Simulation summary

At the r²SCAN with independent particles and HSE06's gap, at long wavelengths level, enargite-type Cu3PS4 (gap: HSE06, wavelength: 589, thickness: 500) shows a zero-frequency IPA refractive index n(0) of 2.79 and an independent-particle birefringence Δn in the long-wavelength limit of 0.064.